| Formula | Space group | Case | Method | Remark | Result |
|---|---|---|---|---|---|
| NiAl | Pm-3m | dissolved W, rich limits set by the pure elements or spontaneous vacancies, ignoring other compounds | r2SCAN | this method missed its lab check; this route is in doubt | equilibrium activation energy of diffusion by Ni vacancies, from its most stable site (Ni-rich) 5.28 eV; equilibrium activation energy of diffusion by Ni vacancies, from its most stable site (Al-rich) 2.68 eV |
| NiSi | Pnma | dissolved Ti, rich limits set by the pure elements or spontaneous vacancies, ignoring other compounds | RPBE on r²SCAN geometries | the same calculation in r2SCAN missed its lab check; this route is in doubt | equilibrium activation energy of diffusion by Ni vacancies, from its most stable site (Ni-rich) 5.18 eV; equilibrium activation energy of diffusion by Ni vacancies, from its most stable site (Si-rich) 2.70 eV |